compound & symmetry & theory & result & experiment \\
\hline
alpha-quartz BeF2 & P3121 & r2SCAN meta-GGA & ordinary refractive index 1.343; refractive index for light polarized along the c axis 1.346 & BeF2 (amorphous, glass): refractive index 1.27 (at 589 nm) \\
BeGeN$_{2}$ & I-42d, #122 & r2SCAN meta-GGA & ordinary refractive index 2.214; refractive index for light polarized along the c axis 2.234 & - \\
wurtzite BeSe & - & r2SCAN meta-GGA & ordinary refractive index 2.351; refractive index for light polarized along the c axis 2.378 & - \\
MgBeSe$_{2}$ & Cm, #8 & r2SCAN meta-GGA & refractive index with the optical electric field at polar angle 64° from the z-axis and azimuthal angle 0° from the x-axis 2.216; refractive index with the optical electric field at polar angle 26° from the z-axis and azimuthal angle 180° from the x-axis 2.224; n$_{b}$ 2.226 & - \\